InAuNiSn [P3m1] (-0.75% biaxial strain in the (11-20) plane) was studied in r2SCAN, where its density of states within about 0.2 eV of the Fermi level equals 0.466 states/eV per atom, its mean Fermi velocity equals 8.142 10⁵ m/s, its Drude plasma energy (mean over directions) equals 7.098 eV, its resistivity times mean free path, ρλ (mean over directions) equals 9.309 10⁻¹⁶ Ω m² and its mean in-plane stress, positive in tension equals -0.876 GPa.

Hf2CrN3 [Immm] (+0.75% biaxial strain in the (001) plane) was studied in AM05, where its density of states within about 0.2 eV of the Fermi level equals 0.309 states/eV per atom, its spin polarisation near the Fermi level equals -21.66 % and its largest spin moment on one atom equals 2.420 μB.

Mg1 N1 Zr2 [R3m, rhombohedral] was studied in r2SCAN, where its density of states within about 0.2 eV of the Fermi level equals 0.569 states/eV per atom, its mean Fermi velocity equals 3.623 10⁵ m/s, its Drude plasma energy (mean over directions) equals 3.614 eV, its Drude plasma energy (in the basal plane) equals 3.870 eV, its Drude plasma energy (along c) equals 3.039 eV and its resistivity times mean free path, ρλ (mean over directions) equals 16.35 10⁻¹⁶ Ω m².

As2 Ti1 Zr1 [P-6m2, hexagonal] was studied in PBEsol, where its density of states within about 0.2 eV of the Fermi level equals 0.372 states/eV per atom, its shear modulus (Hill average) equals 73.40 GPa, its Young's modulus (Hill average) equals 185.3 GPa, its elastic constant C11 equals 190.4 GPa, its elastic constant C12 equals 88.30 GPa and its elastic constant C13 equals 99.76 GPa.

Al3 Cu1 Lu2 [P3m1, trigonal] (same cell size and shape as Y2CuAl3) was studied in HSE06, where its density of states within about 0.2 eV of the Fermi level equals 0.286 states/eV per atom.

Within PBEsol+D3, As1 Bi3 Tl4 [P-43m, cubic] is found to have a density of states within about 0.2 eV of the Fermi level of 0.240 states/eV per atom.

Ge3 Sn5 [P-43m, cubic] was studied in r2SCAN, where its density of states within about 0.2 eV of the Fermi level equals 0.033 states/eV per atom.

Within r2SCAN, Au1 Li3 [Fm-3m, cubic] is found to have a density of states within about 0.2 eV of the Fermi level of 0.304 states/eV per atom, a mean Fermi velocity of 7.820 10⁵ m/s, a Drude plasma energy (mean over directions) of 6.063 eV and a resistivity times mean free path, ρλ (mean over directions) of 12.54 10⁻¹⁶ Ω m².

Within HSE06, Co2 Ge1 Ni1 Si1 [P-6m2, hexagonal] (under 3 GPa pressure) is found to have a density of states within about 0.2 eV of the Fermi level of 0.399 states/eV per atom.

Within HSE06, Cu4 Nb1 Pt1 [F-43m, cubic] (-0.8% biaxial strain parallel to (110)) is found to have a density of states within about 0.2 eV of the Fermi level of 0.423 states/eV per atom, an energy relative to the unstrained cell of 1.737 meV/atom and a mean in-plane stress, positive in tension of -2.720 GPa.

hcp Ag [P63/mmc, hexagonal] was studied in PBEsol+D3(BJ), where its density of states within about 0.2 eV of the Fermi level equals 0.275 states/eV per atom and its mean Fermi velocity equals 13.41 10⁵ m/s.

Within MS2, Al1 Mg1 Y1 [Imma, orthorhombic] is found to have a density of states within about 0.2 eV of the Fermi level of 0.740 states/eV per atom.

Within SCAN, Ge2 Nb2 Ti1 Y1 [P4mm, tetragonal] (same cell size and shape as YScNb2Ge2) is found to have a density of states within about 0.2 eV of the Fermi level of 0.839 states/eV per atom.

Within LDA, Al1 F6 Sr1 [Fm-3m, cubic] is found to have a density of states within about 0.2 eV of the Fermi level of 1.633 states/eV per atom.

Within LDA, Ga2 In2 N1 Sb3 [P3m1, trigonal] is found to have a density of states within about 0.2 eV of the Fermi level of 0.198 states/eV per atom.

Co1 Ge4 Ni1 [R-3m, rhombohedral] (under 7.5 GPa pressure) was studied in r2SCAN, where its density of states within about 0.2 eV of the Fermi level equals 0.240 states/eV per atom.

Within PBEsol, Ge1 Ti1 V1 [I4/mmm, tetragonal] is found to have a density of states within about 0.2 eV of the Fermi level of 0.565 states/eV per atom, a shear modulus (Hill average) of 63.73 GPa, a Young's modulus (Hill average) of 169.2 GPa, an elastic constant C11 of 198.1 GPa, an elastic constant C12 of 176.2 GPa and an elastic constant C13 of 99.96 GPa.

Hf1 Ir1 Mg1 Zn1 [F-43m, cubic] (same cell size and shape as MgTiIrZn) was studied in r2SCAN-L, where its density of states within about 0.2 eV of the Fermi level equals 0.512 states/eV per atom and its mean Fermi velocity equals 5.036 10⁵ m/s.

La1 Pt2 Sc1 Zn1 [I-4m2, tetragonal] (-1.5% biaxial strain parallel to (001)) was studied in PBEsol, where its density of states within about 0.2 eV of the Fermi level equals 0.683 states/eV per atom, its energy relative to the unstrained cell equals 3.791 meV/atom and its mean in-plane stress, positive in tension equals -2.043 GPa.

Within vdW-DF-cx, Ti2CuAg3 [P-6m2] (-1.5% biaxial strain in the (11-20) plane) is found to have a density of states within about 0.2 eV of the Fermi level of 0.736 states/eV per atom, an energy relative to the unstrained cell of 5.124 meV/atom and a mean in-plane stress, positive in tension of -3.952 GPa.

N1 Sc1 Zr2 [Cmmm, orthorhombic] was studied in r2SCAN+SOC, where its density of states within about 0.2 eV of the Fermi level equals 0.704 states/eV per atom and its mean Fermi velocity equals 3.783 10⁵ m/s.

AlZr4InC2 [P-6m2] (on the lattice of MgZr4InC2) was studied in HSE06, where its density of states within about 0.2 eV of the Fermi level equals 0.226 states/eV per atom.

La1 Ni2 Ti1 [Amm2, orthorhombic] was studied in HSE06 (remark: doubtful: the average over energy may be far from the value at the Fermi level itself, and can even change the other way), where its density of states within about 0.2 eV of the Fermi level equals 0.699 states/eV per atom.

Within WC, Ge1 Si1 Ti2 [P2/m, monoclinic] is found to have a density of states within about 0.2 eV of the Fermi level of 0.584 states/eV per atom and a mean Fermi velocity of 3.559 10⁵ m/s.

AgNi2Sn [P4/mmm] was studied in LDA, where its density of states within about 0.2 eV of the Fermi level equals 0.613 states/eV per atom and its mean Fermi velocity equals 3.852 10⁵ m/s.

BaY2S3 [P-3m1] was studied in LDA, where its density of states within about 0.2 eV of the Fermi level equals 0.364 states/eV per atom.

Pd8 S1 Te1 [P-4, tetragonal] was studied in WC, where its density of states within about 0.2 eV of the Fermi level equals 0.486 states/eV per atom.

Within r2SCAN, Mn2 Nb3 Pd1 [P4/mmm, tetragonal] is found to have a density of states within about 0.2 eV of the Fermi level of 0.535 states/eV per atom.

C4 Hf1 Si2 Ta1 [P3m1, trigonal] was studied in r2SCAN+SOC, where its density of states within about 0.2 eV of the Fermi level equals 0.243 states/eV per atom.

Hf1 Se2 Sn1 Te2 [P-3m1, trigonal] (uniaxial [0001] strain of -3.6%) was studied in rVV10, where its density of states within about 0.2 eV of the Fermi level equals 0.207 states/eV per atom, its energy relative to the unstrained cell equals 4.337 meV/atom and its uniaxial stress, positive in tension equals -1.265 GPa.

Ta2W3CN4 [P3m1] was studied in r2SCAN+D3(BJ), where its density of states within about 0.2 eV of the Fermi level equals 0.363 states/eV per atom.

Within HSE06+D3(BJ), Hf1 Se2 Te2 V1 [P2/m, monoclinic] is found to have a density of states within about 0.2 eV of the Fermi level of 0.202 states/eV per atom, a spin polarisation near the Fermi level of 24.44 % and a largest spin moment on one atom of 1.922 μB.